Calculated properties

orthorhombic In₄GaP₃As₂ [Imm2] by PET-OMAD-S (machine-learned potential) → minimum optical phonon frequency ω_min at the Γ point (imaginary modes negative) 45.77 cm-1
rhombohedral YAu₄Zn₃ intermetallic [R3̄m] by PBEsol → minimum optical phonon frequency ω_min at the Γ point (imaginary modes negative) 52.61 cm-1
orthorhombic Ag₃SiTe₄ [Pmn2₁] by MACE-MPA-0 (machine-learned potential) → minimum optical phonon frequency ω_min at the Γ point (imaginary modes negative) 24.88 cm-1
tetragonal Sc₅PdNi₄ intermetallic [P4/mmm] by PBEsol → minimum optical phonon frequency ω_min at the Γ point (imaginary modes negative) 56.89 cm-1
tetragonal Ru₄Rh₅ intermetallic [I4/mmm] by PET-OMAD-S (machine-learned potential) → minimum optical phonon frequency ω_min at the Γ point (imaginary modes negative) 144.5 cm-1
trigonal Nb₂CSTe [P3m1] by rVV10 → minimum optical phonon frequency ω_min at the Γ point (imaginary modes negative) 92.56 cm-1
monoclinic MgPd₂Ag₆ intermetallic [C2/m] by EAM (force field) → minimum optical phonon frequency ω_min at the Γ point (imaginary modes negative) 85.30 cm-1
Ti2Ni2CuAl5 [P4/mbm] by PBEsol → minimum optical phonon frequency ω_min at the Γ point (imaginary modes negative) 87.13 cm-1
tetragonal barium gold indium silicide BaAuIn₂Si [I4mm] by PBEsol → minimum optical phonon frequency ω_min at the Γ point (imaginary modes negative) 70.34 cm-1
monoclinic B₄PAs₂Sb [Cm] by PET-MAD-S 1.6 (machine-learned potential) → minimum optical phonon frequency ω_min at the Γ point (imaginary modes negative) 117.6 cm-1
orthorhombic radium silver tin selenide RaAg₂SnSe₄ [I222] by PET-MAD-S 1.6 (machine-learned potential) → minimum optical phonon frequency ω_min at the Γ point (imaginary modes negative) 33.31 cm-1
orthorhombic Co₂Pt₂Cu intermetallic [Imm2] by PBEsol → minimum optical phonon frequency ω_min at the Γ point (imaginary modes negative) 67.79 cm-1
trigonal rubidium potassium silver telluride RbKAg₂Te₂ [P3̄m1] by MACE-MPA-0 (machine-learned potential) → minimum optical phonon frequency ω_min at the Γ point (imaginary modes negative) 28.73 cm-1
tetragonal ScTi₂Co₃ intermetallic [P4/mmm] by SevenNet-0 (machine-learned potential) → minimum optical phonon frequency ω_min at the Γ point (imaginary modes negative) -58.12 cm-1
rhombohedral La₅As₄Bi [R3̄m] by PBEsol → minimum optical phonon frequency ω_min at the Γ point (imaginary modes negative) 48.50 cm-1
tetragonal Ti₃Cu₂ intermetallic [I4/mmm] by PBEsol → minimum optical phonon frequency ω_min at the Γ point (imaginary modes negative) 153.4 cm-1